r²SCAN predicts that Sr substituting for Y in YCu2Ga2 in I4/mmm (1 in 5) has a lattice constant a of 4.176 angstrom, a lattice constant c of 9.898 angstrom, an avg. dopant–NN distance (16 neighbors) of 3.244 angstrom and a volumetric strain based on volume per atom of 2.156 %.
As measured, AlCNb2 (P63/mmc) has a = 3.1, c = 13.8 Å (MAX phase). r²SCAN predicts that AlCNb2 MAX phase has a lattice constant a of 3.105 angstrom and a lattice constant c of 13.95 angstrom.
r²SCAN gives BaCaBi in P4/nmm a lattice constant a of 5.065 angstrom, a lattice constant c of 9.219 angstrom, a ρ of 5.426 g/cm^3, an average nearest-neighbour interatomic distance of 3.479 angstrom and an average distance from Ca to its 8 nearest neighbors of 3.464 angstrom.
HSE predicts that As substituting for Ga in spinel ZnGa2O4 in Fd-3m (1 in 8) has a lattice constant a of 8.403 angstrom, an avg. dopant–NN distance (6 neighbors) of 2.118 angstrom and a volumetric strain based on volume per atom of 2.428 %.
r²SCAN gives a Pb atom occupying a Mg lattice site (Pb_Mg) in tetragonal MgPt2 in No. 141 (1 of 8 replaced) a lattice constant a of 3.953 angstrom, a lattice constant c of 24.11 angstrom, an avg. dopant–NN distance (12 neighbors) of 2.866 angstrom and a volumetric strain based on volume per atom of 2.099 %.
r²SCAN gives Li substituting for Au in ZrAu in P4/mmm (1 in 16) a lattice constant a of 3.100 angstrom, a lattice constant c of 4.060 angstrom, an avg. dopant–NN distance (12 neighbors) of 3.028 angstrom and a volumetric strain based on volume per atom of 0.273 %.
r²SCAN predicts that a Zn atom occupying an Ag lattice site (Zn_Ag) in orthorhombic Ag2CdS4Si in No. 31 (1 of 8 replaced) has a lattice constant a of 7.846 angstrom, a unit-cell edge length b of 6.912 angstrom, a lattice constant c of 6.576 angstrom, an avg. dopant–NN distance (4 neighbors) of 2.385 angstrom and a volumetric strain based on volume per atom of 0.200 %.
r²SCAN predicts that Zr substituting for Hf in SrHfIr2Al in I-4m2 (1 in 5) has a lattice constant a of 4.278 angstrom, a lattice constant c of 11.37 angstrom, an avg. dopant–NN distance (4 neighbors) of 2.642 angstrom and a volumetric strain based on volume per atom of 0.218 %.
HSE predicts that orthorhombic BBaF5 in No. 31 has a lattice constant a of 5.004 angstrom, a unit-cell edge length b of 8.608 angstrom, a lattice constant c of 4.529 angstrom, a ρ of 4.139 g/cm^3, an average nearest-neighbour interatomic distance of 1.768 angstrom and a shortest interatomic distance of 1.371 angstrom.
r²SCAN predicts that Pt7Ni2 in P-31m has a lattice constant a of 4.761 angstrom and a lattice constant c of 6.675 angstrom.
r²SCAN predicts that a Ti atom occupying a Sc lattice site (Ti_Sc) in tetragonal HfIr2Sc in No. 123 (1 of 8 replaced) has a lattice constant a of 3.116 angstrom, a lattice constant c of 6.957 angstrom, an avg. dopant–NN distance (14 neighbors) of 2.964 angstrom and a volumetric strain based on volume per atom of -0.896 %.
In experiments on NiAl3 (Pnma), a = 6.61 Å (ε, oP16, on the paper's own axes) and the density is 3.95 g/cm³ (ε). r²SCAN predicts that NiAl3 in Pnma has a lattice constant a of 6.551 angstrom, a unit-cell edge length b of 7.303 angstrom, a lattice constant c of 4.778 angstrom, a ρ of 4.058 g/cm^3, an average nearest-neighbour interatomic distance of 2.426 angstrom and a shortest interatomic distance of 2.426 angstrom.
GGA-PBEsol predicts that Pt2Si in P31m has a lattice constant a of 6.486 angstrom and a lattice constant c of 3.550 angstrom.
GGA-PBEsol gives trigonal Co2Ge2NiPd in No. 156 a lattice constant a of 3.993 angstrom, a lattice constant c of 5.233 angstrom, a ρ of 9.843 g/cm^3, an average nearest-neighbour interatomic distance of 2.404 angstrom and a shortest interatomic distance of 2.309 angstrom.
r²SCAN gives tetragonal Pd3RhZr8 in No. 123 a lattice constant a of 3.320 angstrom and a lattice constant c of 21.61 angstrom.
r²SCAN predicts that Pt substituting for Pd in SrPd2GeP in I4mm (1 in 10) has a lattice constant a of 4.330 angstrom, a lattice constant c of 9.997 angstrom, an avg. dopant–NN distance (4 neighbors) of 2.483 angstrom and a volumetric strain based on volume per atom of 0.174 %.
When BNi (orthorhombic, Cmcm) is measured, the density is 7.17 g/cm³ (theoretical density). r²SCAN gives tetragonal BNi in No. 141 a lattice constant a of 2.938 angstrom, a lattice constant c of 14.66 angstrom, a ρ of 7.296 g/cm^3, an average nearest-neighbour interatomic distance of 1.932 angstrom and a shortest interatomic distance of 1.781 angstrom.
GGA-PBEsol predicts that a Ge atom occupying a Si lattice site (Ge_Si) in orthorhombic CFe2SiU in No. 63 (doped with 16.7% germanium) has a lattice constant a of 3.675 angstrom, a unit-cell edge length b of 10.61 angstrom, a lattice constant c of 6.452 angstrom, an avg. dopant–NN distance (6 neighbors) of 2.351 angstrom and a volumetric strain based on volume per atom of 0.702 %.
r²SCAN gives Pd substituting for Au in Ba2AuAg3Sn4 in P-4m2 (1 in 4) a lattice constant a of 4.844 angstrom, a lattice constant c of 11.37 angstrom, an avg. dopant–NN distance (4 neighbors) of 2.715 angstrom and a volumetric strain based on volume per atom of -0.327 %.
r²SCAN gives a Cl atom occupying a Te lattice site (Cl_Te) in tetragonal ordered HgSe0.5Te0.5 in No. 115 (doped with 25% chlorine) a lattice constant a of 4.534 angstrom, a lattice constant c of 12.74 angstrom, an avg. dopant–NN distance (4 neighbors) of 2.952 angstrom and a volumetric strain based on volume per atom of 0.854 %.
GGA-PBEsol predicts that Co2Pt2Ni3 in Cm has a lattice constant a of 4.510 angstrom, a unit-cell edge length b of 2.600 angstrom, a lattice constant c of 14.47 angstrom, a ρ of 13.46 g/cm^3, an average nearest-neighbour interatomic distance of 2.503 angstrom and an average distance from Ni to its 12 nearest neighbors of 2.569 angstrom.
r²SCAN predicts that Zr3GeSi in C2/m has a lattice constant a of 10.11 angstrom, a unit-cell edge length b of 10.14 angstrom and a lattice constant c of 3.725 angstrom.
r²SCAN predicts that orthorhombic Co2Fe3Ni4Pt3 in No. 25 has a lattice constant a of 3.647 angstrom, a unit-cell edge length b of 3.715 angstrom and a lattice constant c of 10.87 angstrom.
r²SCAN predicts that Sn substituting for P (site 3 of 5) in GaAl5P5As in Pm (1 in 10) has a lattice constant a of 6.727 angstrom, a unit-cell edge length b of 3.948 angstrom, a lattice constant c of 9.742 angstrom, an avg. dopant–NN distance (4 neighbors) of 2.587 angstrom and a volumetric strain based on volume per atom of 3.244 %.